DFT results

r2SCAN+U predicts that SrMg14FeO16 (Pmmm) has a mass-specific isochoric heat capacity at 298 K of 0.833 J g⁻¹ K⁻¹.
r²SCAN gives c-boron arsenide a mass-specific isochoric heat capacity at 298 K of 0.397 J g⁻¹ K⁻¹.
r2SCAN+rVV10 gives Tl2ZrS3 (P2_1/m) a mass-specific isochoric heat capacity at 298 K of 0.237 J g⁻¹ K⁻¹.
r²SCAN predicts that KIn3Cr2O8(OH)6 (R-3m) has a mass-specific isochoric heat capacity at 298 K of 0.586 J g⁻¹ K⁻¹.
r²SCAN predicts that orthorhombic-I ZrO2 (Pbca) has a mass-specific isochoric heat capacity at 298 K of 0.458 J g⁻¹ K⁻¹.
r2SCAN+U+rVV10 gives Cs3Ti2Br9 (Cmc2_1) a mass-specific isochoric heat capacity at 298 K of 0.279 J g⁻¹ K⁻¹.
r²SCAN gives La4Si2O7S3 (I4_1/amd) a mass-specific isochoric heat capacity at 298 K of 0.377 J g⁻¹ K⁻¹.
r2SCAN+rVV10 predicts that Ba2ZnS3 (Pnma) has a mass-specific isochoric heat capacity at 298 K of 0.324 J g⁻¹ K⁻¹.
r2SCAN+rVV10 gives C7H7CaNO6 (C2/c) a mass-specific isochoric heat capacity at 298 K of 1.03 J g⁻¹ K⁻¹.
r2SCAN+U+rVV10 predicts that VF3·3H2O (R3m) has a mass-specific isochoric heat capacity at 298 K of 1.08 J g⁻¹ K⁻¹.
r2SCAN+rVV10 gives SrHgGeSe4 (Ama2) a mass-specific isochoric heat capacity at 298 K of 0.247 J g⁻¹ K⁻¹.
r²SCAN predicts that BaSr2AlO4F (I4/mcm) has a mass-specific isochoric heat capacity at 298 K of 0.437 J g⁻¹ K⁻¹.